Computed values

Q: What does HSE06-D3(BJ)//r2SCAN+rVV10 give for the reaction Zr-O-H* + Ti(OMe)4 → Zr-O-Ti(OMe)3* + MeOH (next cycle's ligand exchange; following O-H* + ZrCl4 → O-ZrCl3* + HCl and then O-ZrCl3* + H2O → O-ZrCl2(OH)* + HCl and then O-ZrCl2(OH)* + H2O → O-ZrCl(OH)2* + HCl and then O-ZrCl(OH)2* + H2O → O-Zr(OH)3* + HCl; the grafted Zr is bonded to one O and one OH of the surface) on (101)-oriented alpha-cristobalite SiO2 with a silanol number of 4.9 OH/nm2 (all single silanols) (computational cell spanning 1.63 nm^2)?
A: The lowest unoccupied orbital energy of the slab on the vacuum scale after the step, once any gaseous product has left is -1.84 eV.